Simulation summary

1. tetragonal IrO2 (No. 136), interstitial carbon (C_i), ground-state configuration, C kicks out O and occupies its site, 1 O neighbours, host O off lattice sites: DFT (r2SCAN) shortest carbon-oxygen distance 1.26 angstrom, d(C–V_O) with the vacancy at the nearest ideal O site 0.22 angstrom